We ran HLE17 on NaNbS2 (sodium niobium sulfide) [P-6m2, no. 187] (-3% equibiaxial strain in (0001)) and found that its computed direct band gap is 1.646 eV.

When SO2 [Ima2, no. 46] is calculated with HSE, the computed direct band gap is 5.054 eV.